Q: What does DFT (PBEsol) give for MoWN2 (P63/mmc) (uniaxially strained by -0.75% along [0001])?
A: The cell parameter a is 2.837 Å, the lattice constant c is 11.34 Å, the density is 12.93 g/cm³, the average nearest-neighbor distance ⟨dNN⟩ is 2.156 Å, the shortest W–neighbor distance in the first coordination shell is 2.188 Å and the distance from W to its farthest first-shell neighbor is 2.188 Å.

Task: estimate the PET-OMat-S+D3(BJ) (machine-learned potential) result for GeSi5N8 (Pm) (+2.4% (010) biaxial strain, out-of-plane dimension fixed).
Answer: E_strained − E_unstrained 21.02 meV atom⁻¹ and half-trace of the in-plane stress tensor (compression negative) 12.34 GPa

Task: estimate the HSE06@PBE result for LiAsO2 (P4mm).
Answer: calculated bandgap energy 2.10 eV

Task: estimate the rev-vdW-DF2 result for MoWSe2Te2 (P-6m2) (uniaxially strained by -2% along [11-20]).
Answer: volume per atom 22.6 Å³/atom

Task: estimate the DFT (PBEsol) result for Sn3AgAu2 (R-3c).
Answer: density 10.55 g/cm³, average nearest-neighbor distance ⟨dNN⟩ 2.801 Å, cell parameter a 7.498 Å, lattice constant c 16.65 Å and avg. NN distance at the Ag site (8 neighbors) 2.837 Å

Q: What does DFT (PBEsol) give for WNbO4 (I-4m2)?
A: The near-Fermi-level density of states (DOS, window half-width ≈ 0.2 eV) is 0.245 states/eV per atom.

Q: What does DFT (PBE) give for Ga3NAs2 (P3m1) (+0.5% uniaxial strain along [0001])?
A: The cell parameter a is 3.803 Å, the lattice constant c is 9.428 Å, the density is 5.244 g/cm³, the average nearest-neighbor distance ⟨dNN⟩ is 2.234 Å, the shortest N–neighbor distance in the first coordination shell is 1.964 Å and the distance from N to its farthest first-shell neighbor is 1.964 Å.

Task: estimate the GW (G0W0 from PBE) result for cubic CsPbBr3 (Pm-3m) (+2% uniaxial strain along [110]).
Answer: calculated direct gap Eg,dir 2.376 eV

Q: What does DFT (r2SCAN) give for A15 HgTi3 (Pm-3n) (remark: doubtful: the average over energy may be far from the value at the Fermi level itself, and can even change the other way)?
A: The near-Fermi-level density of states (DOS, window half-width ≈ 0.2 eV) is 0.816 states/eV per atom.

Task: estimate the DFT (LDA) result for Ni3PbS4 (Pmmm).
Answer: volume per atom 17.7 Å³/atom

Task: estimate the DFT (r2SCAN) result for AlInP2 (R3m).
Answer: cell parameter a 4.021 Å, lattice constant c 39.52 Å, density 3.668 g/cm³, average nearest-neighbor distance ⟨dNN⟩ 2.427 Å, shortest Al–neighbor distance in the first coordination shell 2.356 Å and distance from Al to its farthest first-shell neighbor 2.433 Å

Task: estimate the RPBE result for Al3O4 (Imma) (under 3 GPa pressure).
Answer: near-Fermi-level density of states (DOS, window half-width ≈ 0.4 eV) 0.179 states/eV per atom